Simulation summary

monoclinic PS<sub>2</sub> in C2, No. 5 | rVV10 | calculated density: 2.257 g/cm^3 | avg. NN distance r<sub>NN</sub>: 2.141 Å | cell length a: 13.90 Å | b-axis lattice constant: 4.241 Å | mean distance between the phosphorus site and the 3 closest atoms: 2.183 Å